First-principles data

SnPtS4 (P3m1) by r2SCAN+D3(BJ) => heat of formation -0.55 eV/atom
SnSTe (R3m) by PBE => heat of formation 0.00 eV/atom